We ran RPA+rSE@PBEsol//r²SCAN+rVV10 on adsorbed HfCl₄ on α-quartz SiO₂(0001) carrying 9.7 F per square nanometre (not dissociated, surface concentration 0.70E14 cm-2) (remark: not checked against measurements) and found that its adsorbate binding energy E_b (more negative = stronger binding) is -0.42 eV.
We ran rev-vdW-DF2//r²SCAN+rVV10 on HexSH adsorbed on hydroxylated monoclinic HfO2(-111), with 2.3 terminal OH and 2.3 bridging OH per nm² (not dissociated, surface concentration 0.76E14 cm-2) (remark: not checked against measurements) and found that its adsorbate binding energy E_b (more negative = stronger binding) is -1.18 eV.
We ran r²SCAN+rVV10//rev-vdW-DF2 on HN(CH₃)₂/Mo(110) (remark: the same calculation in rev-vdW-DF2 missed its lab check) and found that its adsorption energy ΔE_ads (exothermic negative) is -1.44 eV and its formation energy (gas-phase references: CH₄, NH₃, H₂) is 0.67 eV.
We ran r²SCAN+rVV10//rev-vdW-DF2 on SiH4 adsorbed on Rh(111) precovered with 4.0 Cl per nm² (1.01 nm² cell) (remark: the same calculation in rev-vdW-DF2 missed its lab check on clean surfaces; an adsorbed state may be short-lived; it may split as it lands; the slab's lower magnetic state isn't used) and found that its adsorption energy ΔE_ads (exothermic negative) is -0.61 eV.
When atomic O adsorbed on bare rutile GeO₂(110) (coverage of 0.93 × 10¹⁴ cm⁻²) is calculated with r²SCAN+rVV10 (remark: not checked against measurements; depends on the slab's thickness), the adsorbate binding energy E_b (more negative = stronger binding) is -1.72 eV and the adsorption energy E_ads, with ½ E(O₂) as the adsorbate reference is 1.11 eV.
We ran HSE06-D3//r²SCAN+rVV10 on RuCp2 adsorbed on Si(111), with one H on each top Si atom (coverage 0.87 per nm², intact) (remark: not checked against measurements) and found that its adsorbate binding energy E_b (more negative = stronger binding) is -0.53 eV.
We ran rev-vdW-DF2 on Hdmap adsorbed on Al/Ni-terminated NiAl(110) (Hdmap: 1-dimethylamino-2-propanol) (remark: this method missed its lab check) and found that its adsorption energy ΔE_ads (exothermic negative) is -1.10 eV and its formation energy referenced to gas-phase CH₄, H₂O, NH₃ and H₂ is 3.41 eV.
We ran RPBE//rev-vdW-DF2 on CO adsorbed on Si-terminated CoSi2(111) precovered with 3.6 CO per nm² (1.12 nm² cell) (remark: the same calculation in rev-vdW-DF2 missed its lab check on clean surfaces) and found that its adsorption energy ΔE_ads (exothermic negative) is -0.54 eV and its change in adsorption energy relative to the clean surface (positive = weaker binding) is 0.63 eV.
We ran rev-vdW-DF2 on benzaldehyde adsorbed on TiN(111), with a full layer of NH in the places of the next N (not dissociated, surface concentration 1.08E14 cm-2) (remark: not checked against measurements; an idealized termination) and found that its adsorbate binding energy E_b (more negative = stronger binding) is -0.62 eV.
When AlCl₃ at the θ-TaN(0001) surface, fully NH-terminated on the next N sites (not dissociated, surface concentration 1.12E14 cm-2) is calculated with vdW-DF2 (remark: not checked against measurements; an idealized termination; counts from the monomer, though the vapour can be largely dimers; a bond of the surface opens), the adsorbate binding energy E_b (more negative = stronger binding) is -1.43 eV.
We ran HSE06-D3//r²SCAN+rVV10 on SiH4 adsorbed on Ge(111), with one H on each top Ge atom (coverage 0.80 per nm², intact) (remark: not checked against measurements) and found that its adsorbate binding energy E_b (more negative = stronger binding) is -0.23 eV.
When SiMe4 adsorbed on hydroxylated bixbyite Y2O3(111), with 3.1 bridging OH per nm² (coverage 0.52 per nm², intact) is calculated with rev-vdW-DF2//r²SCAN+rVV10 (remark: not checked against measurements), the adsorbate binding energy E_b (more negative = stronger binding) is -0.47 eV.
When SF6 adsorbed on amorphous InGaZnO4 with 6.9 OH per nm² (coverage 0.86 per nm², intact) is calculated with ωB97M-V//r²SCAN+rVV10 (remark: not checked against measurements; one small patch, and a learned potential made the glass; the surface is metastable, as it has a lower form), the adsorbate binding energy E_b (more negative = stronger binding) is -0.39 eV.
When SiH₂Cl₂ adsorption complex on hydroxylated wz-ZnO(101̄0) (3.0 terminal OH/nm², 3.0 bridging OH/nm², 3.0 H₂O/nm²) (not dissociated, surface concentration 0.75E14 cm-2) is calculated with r²SCAN+rVV10 (remark: not checked against measurements; at best metastable, as a reacted form is lower in r2SCAN+rVV10), the adsorbate binding energy E_b (more negative = stronger binding) is -1.10 eV.
When atomic Cl adsorbed on Al-terminated θ-CuAl2(001) precovered with 3.4 CH3CH(CH2)CH3 per nm² (1.46 nm² surface supercell) is calculated with r²SCAN+rVV10//rev-vdW-DF2 (remark: the same calculation in rev-vdW-DF2 missed its lab check on clean surfaces; the surface itself rearranges), the adsorption energy ΔE_ads (exothermic negative) is -3.90 eV and the change in adsorption energy relative to the clean surface (positive = weaker binding) is 0.01 eV.
We ran RPBE-D3//r²SCAN+rVV10 on CoCp2 adsorbed on bare monoclinic ZrO2(-111) (not dissociated, surface concentration 0.75E14 cm-2) (remark: not checked against measurements) and found that its adsorbate binding energy E_b (more negative = stronger binding) is -0.88 eV.
When Hf(NEt2)4 adsorbed on hydroxylated α-Al2O3(0001), with 15.3 bridging OH per nm² (not dissociated, surface concentration 0.73E14 cm-2) is calculated with rev-vdW-DF2//r²SCAN+rVV10 (remark: not checked against measurements), the adsorbate binding energy E_b (more negative = stronger binding) is -1.05 eV.
When MoH2Cp2 adsorbed on Si-terminated Mo5Si3(110) is calculated with r²SCAN+rVV10//rev-vdW-DF2 (remark: the same calculation in rev-vdW-DF2 missed its lab check), the adsorption energy ΔE_ads (exothermic negative) is -1.71 eV and the E_form (ref. Mo(s), CH₄(g), H₂(g)) is 11.46 eV.
When ZnEt2 adsorbed on bare β-Mo2N(001) (not dissociated, surface concentration 0.69E14 cm-2) is calculated with vdW-DF2 (remark: the same calculation in r2SCAN+rVV10 missed its lab check; the surface is metastable, as it has a lower form; at best metastable, as a reacted form is lower in r2SCAN+rVV10), the adsorbate binding energy E_b (more negative = stronger binding) is -1.19 eV.
We ran ωB97M-V//r²SCAN+rVV10 on N₂O adsorbed on the clean InP(110) surface (not dissociated, surface concentration 0.68E14 cm-2) (remark: the same calculation in r2SCAN+rVV10 missed its lab check; at best metastable, as a reacted form is lower in r2SCAN+rVV10) and found that its adsorbate binding energy E_b (more negative = stronger binding) is -0.39 eV.
When TaCl₅ adsorbed at the a-Si₃N₄ surface with 4.3 nm⁻² NH₂ and 4.3 nm⁻² NH (not dissociated, surface concentration 0.86E14 cm-2) is calculated with RPBE-D3//r²SCAN+rVV10 (remark: not checked against measurements; one small patch, and a learned potential made the glass; the surface is metastable, as it has a lower form; a bond of the surface opens), the adsorbate binding energy E_b (more negative = stronger binding) is -1.93 eV.
When CH3CH(CH3)NC(CH3)NC(CH3)CH3 adsorbed on Cu(111) is calculated with r²SCAN+rVV10//rev-vdW-DF2 (remark: the same calculation in rev-vdW-DF2 missed its lab check), the adsorption energy ΔE_ads (exothermic negative) is -1.54 eV and the formation energy (gas-phase references: CH₄, NH₃, H₂) is 7.41 eV.
When Si(nPr)Cl3 adsorbed on W(110), with half a layer of O in threefold hollows (2×1) (not dissociated, surface concentration 0.88E14 cm-2) is calculated with r²SCAN+rVV10 (remark: not checked against measurements; at best metastable, as a reacted form is lower in r2SCAN+rVV10), the adsorbate binding energy E_b (more negative = stronger binding) is -0.79 eV.
When thiophene adsorbed on bare monoclinic WO3(001) (not dissociated, surface concentration 0.92E14 cm-2) is calculated with rev-vdW-DF2//r²SCAN+rVV10 (remark: not checked against measurements), the adsorbate binding energy E_b (more negative = stronger binding) is -0.65 eV.
When F₂ adsorption complex on hydroxylated rutile SnO₂(110) (4.7 terminal OH/nm², 4.7 bridging OH/nm²) (not dissociated, surface concentration 0.78E14 cm-2) is calculated with r²SCAN+rVV10 (remark: not checked against measurements; depends on the slab's thickness; at best metastable, as a reacted form is lower in r2SCAN+rVV10), the adsorbate binding energy E_b (more negative = stronger binding) is -0.31 eV.
We ran rev-vdW-DF2//r²SCAN+rVV10 on HNMe2 adsorbed on Si0.5Ge0.5(100)-(2×1), with one H on each dimer atom (not dissociated, surface concentration 0.82E14 cm-2) (remark: not checked against measurements; one random arrangement of the alloy) and found that its adsorbate binding energy E_b (more negative = stronger binding) is -0.31 eV.
When atomic F coadsorbed with 15.7 preadsorbed Si atoms per nm² on Ru(0001) (1.02 nm² surface supercell) is calculated with RPBE//rev-vdW-DF2 (remark: the same calculation in rev-vdW-DF2 missed its lab check on clean surfaces; the layer is metastable), the adsorption energy ΔE_ads (exothermic negative) is -4.43 eV and the change in adsorption energy relative to the clean surface (positive = weaker binding) is -0.69 eV.
We ran optB88-vdW//rev-vdW-DF2 on cyclo-C(CHCH₃)CHCHCHCH adsorbed on the Al/Ir-terminated IrAl(110) surface (remark: the same calculation in rev-vdW-DF2 missed its lab check) and found that its adsorption energy ΔE_ads (exothermic negative) is -2.21 eV and its E_form using CH₄ gas and H₂ gas as references is 6.00 eV.
When OH on clean Pd(111) (not dissociated, surface concentration 0.95E14 cm-2) is calculated with vdW-DF2 (remark: the same calculation in r2SCAN+rVV10 missed its lab check), the adsorbate binding energy E_b (more negative = stronger binding) is -2.36 eV.
When SiClI₃ adsorbed on Ni-terminated δ-Ni₂Si(100) (axes b < a < c) is calculated with rev-vdW-DF2 (remark: this method missed its lab check; some starts fell apart, so it may be short-lived), the adsorption energy ΔE_ads (exothermic negative) is -1.89 eV and the formation energy referenced to gas-phase HCl, SiH₄, HI and H₂ is -4.65 eV.
When WBr₄/t-WSi₂(112) (Si-terminated) is calculated with r²SCAN+rVV10//rev-vdW-DF2 (remark: the same calculation in rev-vdW-DF2 missed its lab check; the surface itself rearranges), the adsorption energy ΔE_ads (exothermic negative) is -3.07 eV and the E_form (ref. W(s), HBr(g), H₂(g)) is -3.46 eV.
When CH4 adsorbed on hydroxylated anatase TiO2(001), with 4.7 terminal OH per nm² (coverage 0.78 per nm², intact) is calculated with RPBE-D3//r²SCAN+rVV10 (remark: not checked against measurements; the real surface's reconstruction is left out), the adsorbate binding energy E_b (more negative = stronger binding) is -0.21 eV.